Computed values

| Compound | Space group | Functional | Maximum local spin moment [μB] |
|---|---|---|---|
| RbAmCO5 | P6_3/mmc, hexagonal | HSE06 | 3.348 |
| CsVS2O8 | P-3, trigonal | MGGAC | 1.877 |